Computed values

Calculations on MgGa₂O₄ [No. 63] with DFT (LDA) (remark: doubtful) yield a reciprocal of the direction-averaged inverse hole effective mass of 1.625 m_e.

Calculations on MoRuGe [No. 187] with DFT-PBEsol yield a formation energy per atom of -0.19 eV/atom.

With DFT (LDA), we obtain for Cs₂SeF₂Br₄ [No. 139] a V/N of 28.8 A^3/atom.

Calculations on AlPS₂Se₂ [No. 1] with PET-MAD-S 1.6 (machine-learned potential) (remark: without LO-TO splitting) yield a highest Γ-point phonon frequency of 514 cm-1.

Calculations on TaRuSi [No. 63] with mBEEF (remark: doubtful: it includes the strain energy of another functional's geometry) yield a formation energy per atom of -0.50 eV/atom.

Calculations on LiInGeF₆ [No. 149] with DFT-r2SCAN yield a conduction-band effective mass of 0.82 m_e.

With DFT-PBEsol, we obtain for MgScPt [No. 107] a single-crystal elastic constant C13 of 69.02 GPa, a single-crystal elastic constant C33 of 88.03 GPa, a single-crystal elastic constant C44 of 49.68 GPa, a ħω_p (directional average) of 3.762 eV, an ω_p (basal plane) of 4.209 eV and a bare c-axis plasma frequency ω_p,c of 2.650 eV.

Calculations on W₄GeSi₇ [No. 25] with DFT-PBEsol (remark: without LO-TO splitting) yield a highest Γ-point phonon frequency of 454 cm-1.